Computed values

Task: estimate the DFT (LDA) result for AlGa2InN6Y2 (space group P1) (+1.5% uniaxial strain along [001]).
Answer: conduction-band effective mass 0.38 m₀

Q: What does PW91 give for C2Cs2Pt (space group P-3m1) (remark: doubtful)?
A: The conduction-band effective mass is 0.35 m₀.